First-principles data

We ran DFT (r2SCAN) on a Ga atom (bonded to 5 O; 3.39 Å from the defect) at an O vacancy (charge +2; the missing O was bonded to 3 In; nearest metals In at 2.2 Å, In at 2.3 Å, In at 2.4 Å, Zn at 2.8 Å and Ga at 3.4 Å) in amorphous InGaZnO4 (cooled at 3 K/ps) (remark: not checked against measurements; a learned potential made the glass; includes a lasting rearrangement of the glass; without the cell's charged background, about 0.2 eV higher per unit of positive charge; with the core hole its sign may differ) and found that its initial-state ΔBE(Ga 1s) vs. the Ga mean in the defect-free film is 0.34 eV and its ΔEB(Ga 1s, initial state) with respect to the same site in the defect-free cell is 0.11 eV. When a Ga atom (bonded to 4 O; 3.52 Å from the defect) at an O vacancy holding one H (charge -1; as H on metal; the missing O was bonded to 3 Ga; nearest metals Ga at 1.3 Å, Ga at 1.6 Å, Ga at 2.6 Å, Ga at 3.5 Å and Ga at 3.5 Å) in amorphous Ga2O3 is calculated with DFT (r2SCAN) (remark: not checked against measurements; a learned potential made the glass; metals trap two of the electrons, and in HSE06 such forms are almost never as stable as charge +1; without the cell's charged background, about 0.2 eV higher per unit of positive charge; with the core hole its sign may differ), the initial-state ΔBE(Ga 1s) vs. the Ga mean in the defect-free film is 0.27 eV and the ΔEB(Ga 1s, initial state) with respect to the same site in the defect-free cell is 0.02 eV. When a Ga atom (bonded to 5 O; 3.43 Å from the defect) at an O vacancy holding one H (charge +1; as H on metal; the missing O was bonded to 3 Ga; nearest metals Ga at 1.8 Å, Ga at 2.0 Å, Ga at 2.0 Å, Zn at 3.2 Å and Ga at 3.4 Å) in amorphous Ga-Zn oxide (Ga:Zn = 5:1) is calculated with DFT (r2SCAN) (remark: not checked against measurements; a learned potential made the glass; includes a lasting rearrangement of the glass; without the cell's charged background, about 0.2 eV higher per unit of positive charge; with the core hole its sign may differ), the initial-state ΔBE(Ga 1s) vs. the Ga mean in the defect-free film is -0.58 eV and the ΔEB(Ga 1s, initial state) with respect to the same site in the defect-free cell is -0.45 eV. We ran DFT (r2SCAN) on a Ga atom (bonded to 4 O; 3.80 Å from the defect) at interstitial H (charge -1; as a hydroxyl; nearest metals In at 2.6 Å, In at 2.7 Å, Ga at 2.8 Å, In at 2.8 Å and In at 3.0 Å) in amorphous oxide of In and Ga in the atomic ratio 1:1 (remark: not checked against measurements; a learned potential made the glass; the structure isn't a minimum in HSE06; metals trap two of the electrons, and in HSE06 such forms are almost never as stable as charge +1; includes a lasting rearrangement of the glass; without the cell's charged background, about 0.2 eV higher per unit of positive charge; with the core hole its sign may differ) and found that its initial-state ΔBE(Ga 1s) vs. the Ga mean in the defect-free film is -0.35 eV and its ΔEB(Ga 1s, initial state) with respect to the same site in the defect-free cell is -0.12 eV.